scalar-relativistic Hartree-Fock predicts that a free pair of neutral lanthanum and mercury atoms (lowest electronic state found, relative to the separate atoms) (remark: not checked against measurements) has an interaction potential at an internuclear distance of 0.4 Å of 9407.3 eV, an interaction potential at an internuclear distance of 0.45 Å of 6600.8 eV, an interaction potential at an internuclear distance of 0.5 Å of 4789.0 eV, an interaction potential at an internuclear distance of 0.6 Å of 2661.3 eV, an interaction potential at an internuclear distance of 0.7 Å of 1541.0 eV and an interaction potential at an internuclear distance of 0.8 Å of 940.1 eV.
scalar-relativistic PBE0 predicts that a free pair of neutral helium and antimony atoms (lowest electronic state found, relative to the separate atoms) (remark: not checked against measurements) has an interaction potential at an internuclear distance of 2.4 Å of 0.446 eV, an interaction potential at an internuclear distance of 2.6 Å of 0.248 eV, an interaction potential at an internuclear distance of 2.8 Å of 0.136 eV, an interaction potential at an internuclear distance of 3 Å of 0.073 eV and an interaction potential at an internuclear distance of 3.25 Å of 0.032 eV.
scalar-relativistic r²SCAN predicts that an isolated pair of neutral Br and I atoms (lowest electronic state found, relative to the separate atoms) (remark: not checked against measurements) has an interaction potential at an internuclear distance of 2.2 Å of -1.453 eV and an interaction potential at an internuclear distance of 2.4 Å of -2.172 eV.
scalar-relativistic r²SCAN predicts that a free pair of neutral copper and platinum atoms (lowest electronic state found, relative to the separate atoms) (remark: not checked against measurements; lacks spin-orbit coupling, which matters here) has an interaction potential at an internuclear distance of 1.6 Å of 6.599 eV, an interaction potential at an internuclear distance of 1.8 Å of 0.201 eV, an interaction potential at an internuclear distance of 2 Å of -2.106 eV and an interaction potential at an internuclear distance of 2.2 Å of -2.691 eV.
scalar-relativistic ωB97M-V gives an isolated pair of neutral Ge and Sb atoms (lowest electronic state found, relative to the separate atoms) (remark: not checked against measurements) an interaction potential at an internuclear distance of 0.7 Å of 786.3 eV, an interaction potential at an internuclear distance of 0.8 Å of 480.9 eV, an interaction potential at an internuclear distance of 0.9 Å of 293.1 eV, an interaction potential at an internuclear distance of 1 Å of 180.2 eV, an interaction potential at an internuclear distance of 1.1 Å of 113.0 eV and an interaction potential at an internuclear distance of 1.2 Å of 72.20 eV.
scalar-relativistic Hartree-Fock predicts that a free pair of neutral iridium and thallium atoms (lowest electronic state found, relative to the separate atoms) (remark: not checked against measurements; lacks spin-orbit coupling, which matters here) has an interaction potential at an internuclear distance of 2 Å of 5.174 eV, an interaction potential at an internuclear distance of 2.2 Å of 1.641 eV and an interaction potential at an internuclear distance of 2.4 Å of -0.008 eV.
scalar-relativistic CCSD(T) predicts that a free pair of neutral silver and tantalum atoms (lowest electronic state found, relative to the separate atoms) (remark: not checked against measurements; lacks spin-orbit coupling, which matters here) has an interaction potential at an internuclear distance of 1.8 Å of 6.375 eV, an interaction potential at an internuclear distance of 2 Å of 2.005 eV, an interaction potential at an internuclear distance of 2.2 Å of -0.123 eV and an interaction potential at an internuclear distance of 2.4 Å of -0.967 eV.
scalar-relativistic r²SCAN gives an isolated pair of neutral Ca and Cs atoms (lowest electronic state found, relative to the separate atoms) (remark: not checked against measurements) an interaction potential at an internuclear distance of 3.25 Å of 0.318 eV, an interaction potential at an internuclear distance of 3.5 Å of 0.143 eV, an interaction potential at an internuclear distance of 3.75 Å of 0.039 eV and an interaction potential at an internuclear distance of 4 Å of -0.128 eV.
scalar-relativistic PBE0 predicts that a free pair of neutral zinc and zirconium atoms (lowest electronic state found, relative to the separate atoms) (remark: not checked against measurements) has an interaction potential at an internuclear distance of 0.3 Å of 7739.3 eV, an interaction potential at an internuclear distance of 0.35 Å of 5198.6 eV, an interaction potential at an internuclear distance of 0.4 Å of 3620.8 eV, an interaction potential at an internuclear distance of 0.45 Å of 2575.9 eV, an interaction potential at an internuclear distance of 0.5 Å of 1888.4 eV and an interaction potential at an internuclear distance of 0.6 Å of 1045.4 eV.
scalar-relativistic CCSD(T) gives a free pair of neutral strontium and cesium atoms (lowest electronic state found, relative to the separate atoms) (remark: not checked against measurements) an interaction potential at an internuclear distance of 0.4 Å of 5599.0 eV, an interaction potential at an internuclear distance of 0.45 Å of 4004.4 eV, an interaction potential at an internuclear distance of 0.5 Å of 2976.7 eV, an interaction potential at an internuclear distance of 0.7 Å of 1033.5 eV, an interaction potential at an internuclear distance of 0.8 Å of 632.6 eV and an interaction potential at an internuclear distance of 0.9 Å of 410.6 eV.
scalar-relativistic Hartree-Fock predicts that a free pair of neutral calcium and titanium atoms (lowest electronic state found, relative to the separate atoms) (remark: not checked against measurements) has an interaction potential at an internuclear distance of 1.1 Å of 59.69 eV, an interaction potential at an internuclear distance of 1.2 Å of 42.09 eV, an interaction potential at an internuclear distance of 1.3 Å of 29.78 eV, an interaction potential at an internuclear distance of 1.4 Å of 21.21 eV, an interaction potential at an internuclear distance of 1.5 Å of 15.31 eV and an interaction potential at an internuclear distance of 1.6 Å of 11.29 eV.
scalar-relativistic Hartree-Fock gives an isolated pair of neutral Sc and I atoms (lowest electronic state found, relative to the separate atoms) (remark: not checked against measurements) an interaction potential at an internuclear distance of 0.25 Å of 11328.2 eV, an interaction potential at an internuclear distance of 0.3 Å of 7319.3 eV, an interaction potential at an internuclear distance of 0.35 Å of 4945.5 eV, an interaction potential at an internuclear distance of 0.4 Å of 3480.6 eV, an interaction potential at an internuclear distance of 0.45 Å of 2538.7 eV and an interaction potential at an internuclear distance of 0.5 Å of 1896.4 eV.
scalar-relativistic r²SCAN gives a free pair of neutral aluminum and cadmium atoms (lowest electronic state found, relative to the separate atoms) (remark: not checked against measurements) an interaction potential at an internuclear distance of 1.1 Å of 66.65 eV, an interaction potential at an internuclear distance of 1.2 Å of 43.35 eV, an interaction potential at an internuclear distance of 1.3 Å of 28.87 eV, an interaction potential at an internuclear distance of 1.4 Å of 19.62 eV, an interaction potential at an internuclear distance of 1.5 Å of 13.52 eV and an interaction potential at an internuclear distance of 1.6 Å of 9.342 eV.
scalar-relativistic r²SCAN predicts that a free pair of neutral krypton and tungsten atoms (lowest electronic state found, relative to the separate atoms) (remark: not checked against measurements) has an interaction potential at an internuclear distance of 0.8 Å of 556.4 eV, an interaction potential at an internuclear distance of 0.9 Å of 347.2 eV and an interaction potential at an internuclear distance of 1 Å of 222.1 eV.
scalar-relativistic r²SCAN predicts that a free pair of neutral lanthanum and thallium atoms (lowest electronic state found, relative to the separate atoms) (remark: not checked against measurements) has an interaction potential at an internuclear distance of 0.4 Å of 9500.5 eV, an interaction potential at an internuclear distance of 0.45 Å of 6674.0 eV, an interaction potential at an internuclear distance of 0.5 Å of 4842.4 eV, an interaction potential at an internuclear distance of 0.6 Å of 2671.5 eV, an interaction potential at an internuclear distance of 0.7 Å of 1545.6 eV and an interaction potential at an internuclear distance of 0.8 Å of 941.7 eV.
scalar-relativistic PBE0 gives a free pair of neutral lanthanum and gold atoms (lowest electronic state found, relative to the separate atoms) (remark: not checked against measurements) an interaction potential at an internuclear distance of 0.9 Å of 553.3 eV, an interaction potential at an internuclear distance of 1 Å of 342.6 eV, an interaction potential at an internuclear distance of 1.1 Å of 213.4 eV, an interaction potential at an internuclear distance of 1.2 Å of 134.3 eV, an interaction potential at an internuclear distance of 1.3 Å of 85.16 eV and an interaction potential at an internuclear distance of 1.4 Å of 54.16 eV.
scalar-relativistic Hartree-Fock gives a free pair of neutral neon and lanthanum atoms (lowest electronic state found, relative to the separate atoms) (remark: not checked against measurements) an interaction potential at an internuclear distance of 3 Å of 0.181 eV.
scalar-relativistic CCSD(T) gives a free pair of neutral silicon and manganese atoms (lowest electronic state found, relative to the separate atoms) (remark: not checked against measurements; less sure, as one determinant describes the pair poorly) an interaction potential at an internuclear distance of 1.1 Å of 38.65 eV, an interaction potential at an internuclear distance of 1.2 Å of 24.71 eV and an interaction potential at an internuclear distance of 1.3 Å of 16.11 eV.
scalar-relativistic MP2 predicts that a free pair of neutral vanadium and zinc atoms (lowest electronic state found, relative to the separate atoms) (remark: not checked against measurements) has an interaction potential at an internuclear distance of 0.25 Å of 7528.7 eV, an interaction potential at an internuclear distance of 0.3 Å of 4864.1 eV, an interaction potential at an internuclear distance of 0.35 Å of 3322.4 eV, an interaction potential at an internuclear distance of 0.4 Å of 2370.7 eV, an interaction potential at an internuclear distance of 0.45 Å of 1662.7 eV and an interaction potential at an internuclear distance of 0.5 Å of 1168.1 eV.
scalar-relativistic Hartree-Fock gives a free pair of neutral bromine and rhenium atoms (lowest electronic state found, relative to the separate atoms) (remark: not checked against measurements) an interaction potential at an internuclear distance of 0.8 Å of 545.5 eV, an interaction potential at an internuclear distance of 0.9 Å of 340.0 eV and an interaction potential at an internuclear distance of 1 Å of 216.8 eV.
scalar-relativistic MP2 predicts that a free pair of neutral lithium and calcium atoms (lowest electronic state found, relative to the separate atoms) (remark: not checked against measurements) has an interaction potential at an internuclear distance of 0.07 Å of 7773.1 eV, an interaction potential at an internuclear distance of 0.1 Å of 4624.9 eV, an interaction potential at an internuclear distance of 0.125 Å of 3269.0 eV, an interaction potential at an internuclear distance of 0.15 Å of 2435.1 eV, an interaction potential at an internuclear distance of 0.2 Å of 1495.1 eV and an interaction potential at an internuclear distance of 0.25 Å of 986.3 eV.
scalar-relativistic CCSD(T) predicts that an isolated pair of neutral Cd and Ir atoms (lowest electronic state found, relative to the separate atoms) (remark: not checked against measurements) has an interaction potential at an internuclear distance of 0.9 Å of 452.8 eV and an interaction potential at an internuclear distance of 1 Å of 284.0 eV.
scalar-relativistic MP2 predicts that a free pair of neutral helium and bismuth atoms (lowest electronic state found, relative to the separate atoms) (remark: not checked against measurements; lacks spin-orbit coupling, which matters here) has an interaction potential at an internuclear distance of 0.6 Å of 176.4 eV, an interaction potential at an internuclear distance of 0.7 Å of 109.7 eV, an interaction potential at an internuclear distance of 0.8 Å of 70.10 eV, an interaction potential at an internuclear distance of 0.9 Å of 45.33 eV, an interaction potential at an internuclear distance of 1 Å of 29.61 eV and an interaction potential at an internuclear distance of 1.1 Å of 19.61 eV.
scalar-relativistic r²SCAN gives a free pair of neutral lithium and indium atoms (lowest electronic state found, relative to the separate atoms) (remark: not checked against measurements) an interaction potential at an internuclear distance of 0.35 Å of 863.0 eV, an interaction potential at an internuclear distance of 0.4 Å of 609.6 eV, an interaction potential at an internuclear distance of 0.45 Å of 444.2 eV, an interaction potential at an internuclear distance of 0.5 Å of 333.2 eV, an interaction potential at an internuclear distance of 0.6 Å of 200.3 eV and an interaction potential at an internuclear distance of 0.7 Å of 125.5 eV.